At the HISS level, the (110) surface plane of NiTaO$_4$ (I4$_1$md) (11.6 Å thick layer) shows a net magnetic moment of 0.17 μB per atom. According to revTPSS, Ba$_3$Zr$_2$TaO$_9$ (P$\bar{3}$m1) has a density of states within about 0.4 eV of the Fermi level of 0.184 states/eV per atom. According to DFT-r2SCAN, a substitutional Sn impurity at the Sb site in Ca$_2$ScSbO$_6$ (P2$_1$/c) (1 in every 4 substituted) has a net spin moment of the cell of 1 μB and a largest spin moment on one atom of 0.126 μB. At the HISS level, Ta$_3$Se$_{12}$I (P4/mnc) (remark: doubtful: the cell's symmetry or starting geometry may have kept it from a lower structure) shows a theoretical band gap of 0.80 eV. According to DFT-r2SCAN, the (001) surface plane of Co$_4$InO$_8$ (F$\bar{4}$3m) (12.2 Å thick layer) (remark: doubtful: the run may have ended in a false, metastable or unconverged electronic or spin state) has a density of states within about 0.2 eV of the Fermi level of 0.582 states/eV per atom and a spin polarisation near the Fermi level of 1.25 %. At the DFT-r2SCAN level, the (101) surface of Nb4ZnSi (P4/mcc) (7.8 Å film) shows a surface energy of 2.43 J/m². According to HSE12, Al$_2$B$_3$As$_3$Sb$_2$ (C2) has a density of states within about 0.4 eV of the Fermi level of 0.015 states/eV per atom. At the LAK level, Rb2MgCrH6 (P-3m1) shows a largest spin moment on one atom of 2.021 μB. At the DFT-PBEsol level, the (10$\bar{1}$0) surface plane of V$_2$Fe (P$\bar{3}$m1) (14.0 Å thick layer) shows a density of states within about 0.2 eV of the Fermi level of 0.902 states/eV per atom. According to DFT-PBEsol, a substitutional In impurity at the Hg site in Ag$_2$HgSnS$_2$Te$_2$ (C2) (1 in every 4 substituted) has a substitution energy of -0.29 eV. At the DFT-r2SCAN level, a neutral Ag vacancy in BaAgBiS3 (P21/m) (24-atom cell) shows a mean outward shift of the defect site's first shell of neighbours of -0.114 Å and a largest shift of a host atom of 0.342 Å. According to DFT-PBEsol, MnAu$_3$ (Fmmm) has a density of states within about 0.4 eV of the Fermi level of 0.409 states/eV per atom and a largest spin moment on one atom of 4.166 μB.